Calculated properties

Ba<sub>3</sub>ScP<sub>3</sub> in P2<sub>1</sub>/c by r2SCAN+rVV10 => electron mass (along b) 0.93 m_e, electron mass (at 2° from c) 1.4 m_e, electron mass (at 2° from the normal to the bc plane) 3.3 m_e
ScPdSn2 in P4/mmm, 119Sn Mössbauer spectrum by r2SCAN meta-GGA => isomer shift against CaSnO3 or SnO2 (Sn) 2.09 mm/s, quadrupole splitting (Sn) -1.43 mm/s, field gradient Vzz (Sn) 16.3 ×10²¹ V/m², field gradient's asymmetry (Sn) 0.58
InGaF<sub>4</sub> in C2/c by r2SCAN meta-GGA => hole mass (at 2° from c) 0.51 m_e, hole mass (along b) 1.2 m_e, hole mass (at 2° from the normal to the bc plane) 9.5 m_e
LaYPd2As2 in P-3m1 by r2SCAN meta-GGA => bulk modulus 105 GPa
La<sub>5</sub>Pd<sub>2</sub>Au<sub>2</sub> in Cmce by r2SCAN meta-GGA => states at the Fermi level per eV per atom of its element (La 5d) 1.24, states at the Fermi level per eV per atom of its element (La 4f) 0.14, states at the Fermi level per eV per atom of its element (Pd 4d) 0.12, states at the Fermi level per eV per atom of its element (Au 5d) 0.079
Ti<sub>5</sub>Rh<sub>6</sub>Pd in Immm by r2SCAN meta-GGA => electrons per atom (filled shells, Ti 3d) 2.7, band centre from the Fermi level (filled shells, Ti 3d) -2.86 eV, electrons per atom (filled shells, Rh 4d) 8.3, band centre from the Fermi level (filled shells, Rh 4d) -3.32 eV, electrons per atom (filled shells, Pd 4d) 9.2, band centre from the Fermi level (filled shells, Pd 4d) -3.55 eV
Li<sub>7</sub>(NH)<sub>3</sub>(NH<sub>2</sub>) in Pna2<sub>1</sub> by r2SCAN shifted to the HSE06 gap => onset of direct absorption at 1 per μm 3.92 eV, calculated onset above band gap 0.09 eV, onset of direct absorption at 10 per μm 4.94 eV, direct absorption at 589 nm 0.00 per μm, efficiency of an ideal solar cell 0.5 μm thick by direct absorption 0.1 %
Mg30FeAlO32 in P4/mmm by r2SCAN+U => elastic constant (C11) 307 GPa, elastic constant (C12) 98.4 GPa, elastic constant (C13) 97.3 GPa, elastic constant (C33) 307 GPa, elastic constant (C44) 142 GPa, elastic constant (C66) 153 GPa
Sc2MgAu3 in P-3m1 by r2SCAN meta-GGA => states at the Fermi level per eV per atom of its element (Sc 3d) 0.88, states at the Fermi level per eV per atom of its element (Au 5d) 0.082
TiVMnCo in P4mm by r2SCAN meta-GGA => nearest neighbours (V–Mn) 2.46 Å, nearest neighbours (V–Co) 2.53 Å, nearest neighbours (Ti–Co) 2.56 Å
La<sub>4</sub>CrOSe<sub>6</sub> in Pmn2<sub>1</sub> by HSE06 hybrid DFT => calculated band gap 1.68 eV
YbPdAl in Pnma by r2SCAN meta-GGA => colour CIELAB (L*) 82, colour CIELAB (a*) 0.00, colour CIELAB (b*) 3, colour CIELAB (C*) 3
Sc<sub>5</sub>ZrRu<sub>6</sub> in Immm by r2SCAN meta-GGA (remark: metallic, and in good metals electrons carry most of the heat) => bulk over shear modulus 2.43, longitudinal sound speed 5.62 km/s, transverse sound speed 2.90 km/s, mean sound speed 3.25 km/s, Debye temperature 380 K, minimum lattice thermal conductivity 0.98 W/(m K)
Sr<sub>2</sub>RhAuAl<sub>4</sub> in Amm2 by r2SCAN meta-GGA => bulk modulus 58 GPa
C4H10BClN2O in P-1 by r2SCAN+rVV10 => energy of formation -0.17 eV per atom
FrMnP in P4/nmm by r2SCAN+rVV10 => energy of formation -0.64 eV per atom